The reaction O-[C3H9Si]* + MoO2Cl2 → O-MoOCl2(O[C3H9Si])* at a full inhibitor layer of (dimethylamino)trimethylsilane (bound by SiMe3(NMe2) + H* → SiC3H9* + C2H7N; 3.1 per nm²), less one molecule per cell, on hydroxylated monoclinic HfO2(-111), with 2.3 terminal OH and 2.3 bridging OH per nm² (1.31 nm² cell, gas at 10 Pa) was studied in transition-state theory on rev-vdW-DF2//r²SCAN+rVV10 (remark: not checked against measurements; a higher saddle may lie on the way; the reference layer relaxed to a lower form; with estimated vibrations), where its Arrhenius activation energy of the surface reaction starting from the adsorbed state at 400 °C equals 0.75 eV, its lg(k/s⁻¹) for the reaction starting from the adsorbed state, 400 °C equals 7.6, its log10(k_−1/s⁻¹) for the reverse step at 400 °C equals 6.5 and its log10 of forward reaction events per site per second at 400 °C, disregarding the reverse reaction equals 4.1.